DFT results

Task: estimate the HSE06 ΔSCF on r²SCAN geometries result for the complex formed by a substitutional scandium impurity at the hafnium site and a missing oxygen atom in hafnium zirconium oxide (HfZrO4) (No. 7) (polar orthorhombic phase, Hf and Zr in alternate (001) planes, charge -1, on the O site with 2 Hf at 2.13 to 2.25 Å and 2 Zr at 2.13 to 2.26 Å, atom: O with 1 Hf at 2.01 Å, 1 Zr at 2.12 Å and 1 Sc at 2.14 Å, 2.1 Å from the defect) (remark: such values missed their lab check).
Answer: ΔEB(O 1s) relative to the same site in the perfect lattice -0.38 eV and O 1s core-level shift with respect to the site-averaged pristine bulk value -0.62 eV

Task: estimate the r²SCAN ΔSCF result for an O atom (of a hydroxyl; neighbours Zn at 2.01 Å (which has 5 O), In at 2.16 Å (6 O); H at 0.971 Å; 0.97 Å from the defect) at interstitial H (charge -1; as a hydroxyl; nearest metals Zn at 2.2 Å, In at 2.5 Å, Zn at 2.5 Å, Zn at 2.6 Å and Zn at 2.7 Å) in a-InZnO (In:Zn = 1:2) (remark: a learned potential made the glass; it may ionize in a larger cell; metals trap two of the electrons, and in HSE06 such forms are almost never as stable as charge +1; includes a lasting rearrangement of the glass; without the cell's charged background, about 0.2 eV higher per unit of positive charge).
Answer: O 1s chemical shift in binding energy, referenced to the average of all O sites in the defect-free film 0.77 eV

Q: What does HSE06 ΔSCF on r²SCAN geometries give for an O atom (neighbours Ga at 1.86 Å (which has 4 O), Ga at 1.86 Å (4 O), Ga at 1.90 Å (4 O)) in a-GaZnO (Ga:Zn = 5:1) (quenched sample no. 7, free of defects) (remark: not checked against measurements; a learned potential made the glass)?
A: The O 1s chemical shift in binding energy, referenced to the average of all O sites in the defect-free film is 0.19 eV.

Q: What does HSE06 ΔSCF on r²SCAN geometries give for an O atom (of a hydroxyl; neighbours Ga at 1.91 Å (which has 6 O), Ga at 2.13 Å (4 O), Ga at 2.18 Å (5 O); H at 0.978 Å; 0.98 Å from the defect) at interstitial H (charge -1; as a hydroxyl; nearest metals Ga at 2.2 Å, Ga at 2.3 Å, Ga at 2.3 Å, Ga at 2.6 Å and Ga at 2.7 Å) in a-InGaO (In:Ga = 1:5) (remark: a learned potential made the glass; metals trap two of the electrons, and in HSE06 such forms are almost never as stable as charge +1; includes a lasting rearrangement of the glass; without the cell's charged background, about 0.2 eV higher per unit of positive charge)?
A: The O 1s chemical shift in binding energy, referenced to the average of all O sites in the defect-free film is 0.31 eV.